First-principles data

Compound & System & Method & Remark & max. host atom displacement (combined effect of all F in the cell) [Å] & Substrate distortion energy E_dist per cell from all fluorine atoms combined [eV] \\
\hline
transition state for F diffusion into Al-terminated NiAl(100) & weakest-bound atom of a 10.6 atoms/nm² F adlayer (7 per supercell), between its preferred adsorption site and its preferred subsurface site in the top 2.15 Å, others still adsorbed & rev-vdW-DF2 & the saddle leads to a state with a displaced host atom & 1.74 & 1.85 \\